First-principles data

crystal; theory; remark; nearest-neighbour Al_ads–Ti_surf distance [Å]; d_min(Al_ads-Al_surf) [Å]; nearest-neighbour H_ads–Al_surf distance [Å]; nearest-neighbour H_ads–Ti_surf distance [Å]; internal Al-Br bond length of the adsorbate [Å]; internal Al-H bond length of the adsorbate [Å]
AlH2Br adsorbed at the Al-terminated γ-TiAl(110) surface; rev-vdW-DF2; a bond is so stretched that an adsorbate may be little more than its pieces; 2.63; 2.78; 1.77; 1.83; 2.30; 1.81